First-principles data

According to transition-state theory on r²SCAN+rVV10 (no better than guessing on published processes), the initial uptake of bis(acetylacetonato)dicarbonylruthenium with no inhibitor on amorphous Si3N4 with 4.3 NH2 and 4.3 NH per nm² versus amorphous SiO2 with 4.1 OH per nm² (precursor at 10 Pa) (remark: this method missed its lab check on sticking probabilities; first steps on ideal surfaces, not a film's selectivity; one patch of a glass that a learned potential made; the limits are for a further step that takes 1 s or no time; the slab has a lower form; this approach missed its lab check on selectivity; uptake on Si3N4 may be too low; uptake on SiO2 is rough) has a lower limit of log10(uptake rate on Si$_3$N$_4$ / uptake rate on SiO$_2$) at 150 °C of -8.5 and a log10(r_Si$_3$N$_4$/r_SiO$_2$) upper bound (150 °C) of -3.4.